With r²SCAN, we obtain for Y3HfN4 (Cmmm, #65) a bulk elastic modulus of 196 GPa.